DFT results

When the (11-20) surface of Ti2Pt2GeSi (R3m) (4.2 Å film) is calculated with PBEsol, the specific surface energy is 2.1 J/m2. We ran PBEsol on Cd replacing Ag in AgCu2 (P-3m1) (on 1 of 9 sublattice sites) (remark: doubtful) and found that its average DOS within approximately ±0.4 eV of the Fermi level is 0.306 states/eV per atom. When In2AlGaS6 (P1) is calculated with r²SCAN, the V/N is 25 Å3/atom. When Al replacing Ga in ordered In0.5Ga0.5As (P3m1) (biaxial ε_∥ = -1.5% on (0001), doping level 1/9) is calculated with PET-MAD-S 1.6 (machine-learned potential), the energy of substitution is -0.4 eV.